{"compound": "Hf1 S6 Ti1 Zr1", "space_group": "R3", "system": "sheet, 2 layers", "method": "LDA", "electron affinity [eV]": 5.69}
{"compound": "CuO", "space_group": "P42/mmc", "system": "(101) surface, 7.7 Å film", "method": "PBEsol", "remark": "doubtful: the k-mesh, or the interpolation on it, may be too coarse", "DOS within ~0.2 eV of EF [states/eV per atom]": 0.701}
{"compound": "In3 P2 Sb1", "space_group": "P3m1", "system": "neutral phosphorus on the antimony site, 24-atom cell, from the pure elements", "method": "PBEsol", "formation enthalpy [eV]": -0.43}
{"compound": "NaCl-type strontium oxide(110) slab", "system": "9.0 Å film", "method": "LDA", "average nearest-neighbor distance [Å]": 2.428, "height difference between the highest and lowest nuclei in the film [Å]": 7.007, "shortest interatomic distance [Å]": 2.383}